First-principles data

Within r2SCAN, Au on Si's site in β-Si3N4 (P63/m) (net spin 1 μB at charge -2 and 0 μB at charge -3) (remark: from an extrapolated curve; such barriers missed their lab check, and real ones can be far lower) is found to have a classical capture barrier from the configuration-coordinate curves (hole capture at charge -3) of 1.85 eV. A substitutional Os impurity at the Hf site in monoclinic hafnium oxide (net spin 3 μB at charge +1 and 2 μB at charge 0) was studied in HSE06 (remark: from an extrapolated curve; such barriers missed their lab check, and real ones can be far lower), where its classical capture barrier from the configuration-coordinate curves (electron capture at charge +1) equals 1.50 eV. A substitutional B impurity at the Si site in 4H-silicon carbide (on the hexagonal site of Si, net spin 1 μB at charge 0 and 0 μB at charge -1) was studied in HSE06 (remark: the carrier changes its orbital on the way; from an extrapolated curve; such barriers missed their lab check, and real ones can be far lower), where its classical capture barrier from the configuration-coordinate curves (hole capture at charge -1) equals 0.05 eV. A H interstitial defect next to a substitutional S dopant in diamond cubic silicon (net spin 0 μB at charge +1 and 1 μB at charge 0) was studied in DD-r²SCAN (remark: depends on the cell's size; from an extrapolated curve; such barriers missed their lab check, and real ones can be far lower), where its classical capture barrier from the configuration-coordinate curves (electron capture at charge +1) equals 0.07 eV.